r²SCAN predicts that FeK₆Si₈ (No. 2) (NM calculation) has a volume per atom of 30 Å³ per atom.
r2SCANh gives Ba₃NF₃ (No. 11) a volume per atom of 23 Å³ per atom.
r²SCAN predicts that Al₃NiTm₃Si₂ (No. 189) has a volume per atom of 18 Å³ per atom.
r²SCAN predicts that Al₄GaMg₇Cu₄Se₁₆ (No. 81) has a volume per atom of 24 Å³ per atom.
r2SCAN+rVV10 predicts that Sc₆K₉Sb₇Se₂₄ (No. 12) has a volume per atom of 27 Å³ per atom.
r²SCAN predicts that Hf2NbWC4 (R-3m) has a volume per atom of 11 Å³ per atom.
r²SCAN predicts that Zr3Ag2Al (P4/mmm) has a volume per atom of 19 Å³ per atom.
r²SCAN gives CdCo₄Zr (No. 216) a volume per atom of 14 Å³ per atom.